Calculated properties

PBEsol predicts that CdCrSe2 in No. 160 (+2% [11-20] uniaxial strain) has a net spin moment of 1.0 Bohr magnetons per atom.
RPBE gives MnSe in P63/mmc (+1.2% biaxial strain in the (11-20) plane) (remark: not the ground state) a net spin moment of 2.0 Bohr magnetons per atom.
PBE gives Fe2CoAl in No. 123 a net spin moment of 1.4 Bohr magnetons per atom.
PBE gives YMn2GeC in No. 63 ((100)-layered antiferromagnetic order) a net spin moment of 0.0 Bohr magnetons per atom.